| crystal | symmetry | case | functional | remark | result |
|---|---|---|---|---|---|
| orthorhombic lanthanum copper oxide | - | - | PBE | - | density of electronic states g(E) within roughly 0.4 eV on either side of the Fermi level 0.154 states/eV per atom |
| delafossite AuAlO2 | R-3m | neutral Al vacancy, supercell of 28 atoms | PBEsol | - | density of electronic states g(E) within roughly 0.4 eV on either side of the Fermi level 0.269 states/eV per atom |
| Si2CGe | Pm | neutral Ge vacancy (site 1 of 2), supercell of 32 atoms | GFN1-xTB (tight binding) | - | density of electronic states g(E) within roughly 0.4 eV on either side of the Fermi level 0.226 states/eV per atom |
| TaS2 | - | neutral S vacancy in a sheet, 36-atom cell | r²SCAN | - | density of electronic states g(E) within roughly 0.4 eV on either side of the Fermi level 0.288 states/eV per atom |
| MnCoFe5Ni | P4/mmm | - | r²SCAN | - | density of electronic states g(E) within roughly 0.4 eV on either side of the Fermi level 0.604 states/eV per atom; electron spin polarization in an energy window around EF -46.40 %; maximum atom-resolved spin moment 2.996 Bohr magnetons |
| RuCuAl4 | P4/mmm | neutral Ru vacancy, 24-atom cell | PBEsol | - | density of electronic states g(E) within roughly 0.4 eV on either side of the Fermi level 0.410 states/eV per atom |
| WNb3 | Pmmm | biaxially strained by -0.8% in the (100) plane ({110} in cubic notation) | PBEsol | - | density of electronic states g(E) within roughly 0.4 eV on either side of the Fermi level 0.981 states/eV per atom |
| RuAl2B6 | R-3m | neutral B vacancy, supercell of 36 atoms | r²SCAN | - | density of electronic states g(E) within roughly 0.4 eV on either side of the Fermi level 0.221 states/eV per atom |
| Fe2Co3PtNi2 | Pmmm | Mn dopant on a Fe site (next to 4 Co, 4 Ni and 4 Pt), 12.5% Mn-doped | r²SCAN | - | density of electronic states g(E) within roughly 0.4 eV on either side of the Fermi level 0.656 states/eV per atom; electron spin polarization in an energy window around EF -58.44 %; total spin moment per cell 52.32 Bohr magnetons; maximum atom-resolved spin moment 3.536 Bohr magnetons |
| osmium(VI) oxide | Pm-3m | - | PBEsol | doubtful | density of electronic states g(E) within roughly 0.4 eV on either side of the Fermi level 0.374 states/eV per atom |
| ScNbSi4 | I4/mmm | neutral Sc vacancy, supercell of 24 atoms | PBEsol | - | density of electronic states g(E) within roughly 0.4 eV on either side of the Fermi level 0.493 states/eV per atom |
| ZrSSe | P-6m2 | neutral S vacancy, supercell of 24 atoms | GFN1-xTB (tight binding) | doubtful: it relaxed to a cell whose proportions differ from the given one's by over 8% | density of electronic states g(E) within roughly 0.4 eV on either side of the Fermi level 0.649 states/eV per atom |
| face-centered cubic platinum | - | neutral interstitial H atom, supercell of 27 atoms | r²SCAN | - | density of electronic states g(E) within roughly 0.4 eV on either side of the Fermi level 1.415 states/eV per atom |
| BIn3Sb2As2 | Amm2 | - | r²SCAN | - | density of electronic states g(E) within roughly 0.4 eV on either side of the Fermi level 0.100 states/eV per atom |
| Na2CdPb | F-43m | - | LAK | - | density of electronic states g(E) within roughly 0.4 eV on either side of the Fermi level 0.141 states/eV per atom |
| fluorite-type cobalt disilicide | Fm-3m | Bi dopant on a Si site, sublattice concentration 1/16 | LDA | - | density of electronic states g(E) within roughly 0.4 eV on either side of the Fermi level 0.363 states/eV per atom |